rev-vdW-DF2 run on cyclo[C(CH3)(SiCl)CHCHCHCH]* decomposition to adsorbed methylcyclopentadienyl and SiCl* over Si-terminated PtSi(011) (indexed with b < a < c) (remark: this method missed its lab check; the surface itself rearranges) finished: Ea from the adsorbed reactant = 0.54 eV
optB88-vdW//rev-vdW-DF2 run on reaction Ti(N(CH3)2)2Cl2* → Ti(CH3NCH2)(N(CH3)2)Cl2* + H* on Si-terminated C54-TiSi2(111) precovered with 8.8 Si per nm², supercell area of 1.36 nm² (remark: the same calculation in rev-vdW-DF2 missed its lab check on clean surfaces' barriers) finished: Ea from the adsorbed reactant = 0.94 eV, apparent activation barrier, referenced to the gas-phase reactant = -0.03 eV
RPBE//rev-vdW-DF2 run on Rh(CH2CHCH2)3* dissociation to Rh(CH2CHCH2)2* + CH2CHCH2* on CH2CHCH2-precovered Rh(111) (1.9 CH2CHCH2 nm⁻²), supercell area of 1.57 nm² (remark: the barrier may be far too high, as the path may not begin at the reactant's lowest pose; DFT didn't follow the whole path; the reactant is unbound in this method, so this means little) finished: Ea from the adsorbed reactant = 0.17 eV
r²SCAN+rVV10//rev-vdW-DF2 run on BH3* dissociation to BH2* + H* on N(CH3)2/Mo(110) with 2.7 N(CH3)2 species/nm², supercell area of 1.12 nm² (remark: the same calculation in rev-vdW-DF2 missed its lab check on clean surfaces' barriers) finished: Ea from the adsorbed reactant = 0.28 eV, Ea of the reverse step, with the products adsorbed apart as the reference = 0.63 eV, transition-state destabilisation relative to the clean surface, both energies referenced to the gas (positive = less stable) = -0.16 eV
RPBE//rev-vdW-DF2 run on dissociation of adsorbed CH3OH to adsorbed CH3 and OH on the Ru(0001) surface with CH2CHCH2 preadsorbed at a coverage of 2.9 nm⁻², supercell area of 1.02 nm² (remark: the program warned about an electronic state; a lower path, on which other bonds change too, may exist) finished: Ea from the adsorbed reactant = 1.96 eV, Ea of the reverse step, with the products adsorbed apart as the reference = 2.10 eV, apparent activation barrier, referenced to the gas-phase reactant = 1.97 eV
rev-vdW-DF2 run on elementary step C2H5* + * → CH3CH* + H* on Ir(100) (remark: this method missed its lab check) finished: Ea from the adsorbed reactant = 0.11 eV
RPBE//rev-vdW-DF2 run on reaction Al(N(CH3)2)2Cl* → Al(N(CH3)2)Cl* + N(CH3)2* on Al/Cu-terminated θ-CuAl2(101) finished: Ea from the adsorbed reactant = 0.52 eV, apparent activation barrier, referenced to the gas-phase reactant = -0.39 eV
rev-vdW-DF2 run on reaction SiH2I2* → SiH2I* + I* on Si-terminated MnP-type RhSi(011) (axes b < a < c) precovered with 4.4 PF3 per nm², supercell area of 1.58 nm² (remark: this method missed its lab check on clean surfaces' barriers) finished: Ea from the adsorbed reactant = 1.17 eV, Ea of the reverse step, with the products adsorbed apart as the reference = 1.51 eV, apparent activation barrier, referenced to the gas-phase reactant = 0.81 eV
RPBE//rev-vdW-DF2 run on reaction Ru(Me-amd)(CO)* → Ru(Me-amd)* + CO* on Al/Ru-terminated RuAl(110), Me-amd: N,N'-dimethylacetamidinate finished: Ea from the adsorbed reactant = 0.55 eV
rev-vdW-DF2 run on reaction TiCp2* → Ti(cyclo[CCHCHCHCH])(Cp)* + H* on Si-terminated TiSi(210) (axes b < c < a) (remark: this method missed its lab check; the surface itself rearranges) finished: Ea from the adsorbed reactant = 0.65 eV
optB88-vdW//rev-vdW-DF2 run on reaction Ni(iPr-dad)2* → Ni(iPr-dad)* + iPr-dad* on Al/Ni-terminated NiAl(110) precovered with 7.3 CH3 per nm², 1.64 nm² cell, iPr-dad: 1,4-diisopropyl-1,4-diazabutadiene (remark: the same calculation in rev-vdW-DF2 missed its lab check on clean surfaces' barriers) finished: Ea from the adsorbed reactant = 1.96 eV, apparent activation barrier, referenced to the gas-phase reactant = 0.90 eV
RPBE//rev-vdW-DF2 run on reaction Hf(N(CH3)2)2(NH3)(Cp)* → Hf(N(CH3)2)2(NH2)(Cp)* + H* on Hf/N-terminated HfN(100) (remark: the barrier may be too low, as DFT didn't follow the whole path) finished: Ea from the adsorbed reactant = 0.83 eV
r²SCAN+rVV10//rev-vdW-DF2 run on decomposition of adsorbed Mo(NH)(PF3)4 to adsorbed Mo(NH)(PF3)3 and PF3 over the Mo/N-terminated (001) surface of β-Mo2N (remark: the same calculation in rev-vdW-DF2 missed its lab check; a bond is so stretched that an adsorbate may be little more than its pieces; further bonds break past the saddle) finished: Ea from the adsorbed reactant = 0.03 eV
rev-vdW-DF2 run on Al(CH2CHCH2)(CH3)* → Al(CH2CHCH2)* + CH3* on Al-terminated Ni2Al3(10-11) (remark: this method missed its lab check; the barrier may be too low, as DFT didn't follow the whole path) finished: Ea from the adsorbed reactant = 0.66 eV
RPBE//rev-vdW-DF2 run on reaction Ni(CH2CHCH2)(Cp)* → Ni(Cp)* + CH2CHCH2* on Ni-terminated δ-Ni2Si(100) (axes b < a < c) (remark: an adsorbate's ring lies on the surface, and has nearly left its metal; the saddle is mainly another motion than the bond's breaking) finished: Ea from the adsorbed reactant = 0.14 eV
optB88-vdW//rev-vdW-DF2 run on the reaction AlH(CH3)2* → AlH(CH3)* + CH3* on Al/Ir-terminated IrAl(110) precovered with 15.6 Ir per nm², 1.02 nm² cell (remark: the same calculation in rev-vdW-DF2 missed its lab check on clean surfaces' barriers; a bond is so stretched that an adsorbate may be little more than its pieces; a pose with a barely broken bond is lower; an adsorbed state may be short-lived; it may split as it lands; further bonds break past the saddle) finished: Ea from the adsorbed reactant = 0.45 eV
r²SCAN+rVV10//rev-vdW-DF2 run on reaction Si2H6* → 2 SiH3* on Si-terminated tetragonal WSi2(112) precovered with 4.0 N(CH3)2 per nm², supercell area of 1.24 nm² (remark: the same calculation in rev-vdW-DF2 missed its lab check on clean surfaces' barriers; DFT didn't follow the whole path) finished: Ea from the adsorbed reactant = 1.12 eV, Ea of the reverse step, with the products adsorbed apart as the reference = 1.86 eV, apparent activation barrier, referenced to the gas-phase reactant = 0.76 eV, transition-state destabilisation relative to the clean surface, both energies referenced to the gas (positive = less stable) = 0.65 eV
optB88-vdW//rev-vdW-DF2 run on reaction Si2Cl6* → 2 SiCl3* on Ni/Si-terminated NiSi(111) precovered with 0.6 iPr-dad per nm², 1.54 nm² cell, iPr-dad: 1,4-diisopropyl-1,4-diazabutadiene (remark: the same calculation in rev-vdW-DF2 missed its lab check on clean surfaces' barriers; only an estimate, as no saddle converged) finished: Ea from the adsorbed reactant = 0.43 eV, apparent activation barrier, referenced to the gas-phase reactant = -0.45 eV
optB88-vdW//rev-vdW-DF2 run on the reaction CH3CH(CH2)CH3* → CH3C(CH2)CH3* + H* on Al-terminated D023-ZrAl3(110) (remark: the same calculation in rev-vdW-DF2 missed its lab check) finished: Ea from the adsorbed reactant = 0.98 eV
optB88-vdW//rev-vdW-DF2 run on Mo(CO)6* → Mo(CO)5* + CO* on the Mo/Si-terminated tetragonal MoSi2(110) surface (remark: the same calculation in rev-vdW-DF2 missed its lab check; DFT didn't follow the whole path; the saddle is mainly another motion than the bond's breaking) finished: Ea from the adsorbed reactant = 0.33 eV, apparent activation barrier, referenced to the gas-phase reactant = -0.84 eV
rev-vdW-DF2 run on elementary step SiHI2* → SiI2* + H* on RuSi(110) (CsCl structure, Ru/Si termination) precovered with 10.3 Si nm⁻², supercell area of 0.97 nm² (remark: this method missed its lab check on clean surfaces' barriers; the saddle has no imaginary mode on a rigid slab; the barrier may be too low, as DFT didn't follow the whole path) finished: Ea from the adsorbed reactant = 0.51 eV, Ea of the reverse step, with the products adsorbed apart as the reference = 1.19 eV, transition-state destabilisation relative to the clean surface, both energies referenced to the gas (positive = less stable) = 0.71 eV
r²SCAN+rVV10//rev-vdW-DF2 run on breakdown of CH3NC(CH3)NCH already adsorbed on Co/Si-terminated CoSi2(110) into CH3CNCH* and CH3N* (remark: the same calculation in rev-vdW-DF2 missed its lab check) finished: Ea from the adsorbed reactant = 0.81 eV
RPBE//rev-vdW-DF2 run on surface reaction Ta(CH3O)(NH2)* → Ta(CH3O)* + NH2* on the N termination of ε-phase TaN(10-11) finished: Ea from the adsorbed reactant = 0.64 eV
RPBE//rev-vdW-DF2 run on reaction Al(acac)I* → AlI* + acac* on Al/Cu-terminated η2-CuAl(001) (axes b < c < a), acac: acetylacetonate finished: Ea from the adsorbed reactant = 1.15 eV